We ran PBE on a 2D form of MoS2 (moly disulfide) (under an in-plane biaxial strain of +2%) and found that its ⟨dNN⟩ is 2.429 Å, its distance between the outermost atomic planes is 3.430 Å, its minimum first-shell coordination distance d_min of Mo is 2.398 Å and its maximum distance from Mo to its first-shell neighbors is 2.813 Å.

When MgZnO2 in P3m1 is calculated with r²SCAN, the cell volume per atom is 11.8 Å3/atom.